| Crystal | Case | Theory | Remark | Result |
|---|---|---|---|---|
| the aqueous cleavage of the Si-N bond of Si(NHSiH3)2F-NHSiH3 (a cluster model of silicon nitride) by two HF | 3 further explicit waters, etchant at 1 mol/L, its parts already together, associative path | PBE0-D3(BJ)/SMD//B3LYP-D4 | this method missed its lab check; ωB97M-V's Si-N barriers are far below those from measured etch rates | Gibbs energy barrier at 25 °C (largest rise from the reactants or any minimum reached first) 52.1 kJ/mol; log10 of the Eyring rate per bond in s⁻¹ (25 °C, 1 mol/L of preassociated etchant) 3.7 |
| aqueous oxidation of the Si-Si bond of Si(OSiH3)(SiH3)(OH)-SiH3 (a cluster model of silicon with oxygen) by H2O2 | 3 extra explicit H2O, [etchant] = 1 M, multistep oxidation pathway | PBE0-D3(BJ)/SMD//B3LYP-D4 | this method missed its lab check | Gibbs energy barrier at 25 °C (largest rise from the reactants or any minimum reached first) 83.7 kJ/mol; log10 of the Eyring rate per bond in s⁻¹ (25 °C, 1 mol/L of etchant) -1.9 |